Computed values

At the r2SCAN+D3(BJ) level, C₁₈H₁₄N₂O₂Se₂ in P2₁/c shows a GH of 5.85 GPa, a Young's modulus (Voigt–Reuss–Hill average) of 15.50 GPa and a Hill-averaged Poisson ratio of 0.325. At the MACE-MPA-0 (machine-learned potential) level, Pt4Cu3AgAs8 in P-3m1 shows a GH of 24.51 GPa, a Young's modulus (Voigt–Reuss–Hill average) of 67.91 GPa, a C11 of 133.7 GPa, a C12 of 90.31 GPa, a C13 of 66.67 GPa and a C33 of 173.6 GPa. According to PET-OMat-S (machine-learned potential), TiMnPtAl intermetallic in F4̄3m has a GH of 104.1 GPa, a Young's modulus (Voigt–Reuss–Hill average) of 264.3 GPa, a C11 of 322.4 GPa, a C12 of 125.0 GPa, a C44 of 108.0 GPa and a Hill-averaged Poisson ratio of 0.269. At the PET-OMat-S (machine-learned potential) level, Er₃Co₂Zn intermetallic in P4/mmm shows a GH of 33.14 GPa, a Young's modulus (Voigt–Reuss–Hill average) of 86.43 GPa, a C11 of 128.8 GPa, a C12 of 53.06 GPa, a C13 of 54.86 GPa and a C33 of 88.89 GPa. According to PET-OMat-S (machine-learned potential), LiAcFeH₆ (lithium actinium iron hydride) in P3m1 has a GH of 24.67 GPa, a Young's modulus (Voigt–Reuss–Hill average) of 65.22 GPa, a C11 of 104.0 GPa, a C12 of 46.09 GPa, a C13 of 35.49 GPa and a C33 of 106.4 GPa. At the vdW-DF-C09 level, Ba₂CdO₃ (barium cadmium oxide) in I4/mmm shows a GH of 34.79 GPa, a Young's modulus (Voigt–Reuss–Hill average) of 90.56 GPa, a C11 of 123.9 GPa, a C12 of 60.55 GPa and a C13 of 44.98 GPa. At the GGA-PBEsol level, CsNa₂P (cesium sodium phosphide) in R3̄m shows a GH of 10.06 GPa, a Young's modulus (Voigt–Reuss–Hill average) of 24.41 GPa, a C11 of 50.51 GPa, a C12 of 12.30 GPa and a C13 of 1.36 GPa. According to SevenNet-0 (machine-learned potential), HoOF in R3̄m has a GH of 60.68 GPa, a Young's modulus (Voigt–Reuss–Hill average) of 157.5 GPa, a C11 of 223.9 GPa, a C12 of 94.60 GPa, a C13 of 88.26 GPa and a C33 of 185.8 GPa.